r2SCAN+rVV10 run on CdS(10-10) [P63mc] covered by Mo2N(001) [I41/amd] finished: minimum atom–atom distance between film and substrate = 2.57 Å, interface dipole potential step ΔV = -0.697 eV
r2SCAN+rVV10 run on CuAu(101)/ε-TaN-structured TaN(10−11) stack finished: interfacial cleavage energy = 2.71 J m⁻², effective work of adhesion min(W_sep, 2γ_metal) = 2.71 J m⁻², interface spacing = 1.65 Å
r2SCAN+rVV10 with HSE06 band edges run on SnSb2Te4/HfS2 heterobilayer (remark: unreliable, as it has next to no gap) finished: conduction band offset ΔE_c (positive if lower in HfS2) = 0.267 eV
r2SCAN+rVV10 run on CeO2(111) [Fm-3m] covered by GaSe(0001) [P63/mmc] finished: work of separation (WoS) = 0.456 J m⁻², minimum atom–atom distance between film and substrate = 3.36 Å, interface dipole potential step ΔV = -0.406 eV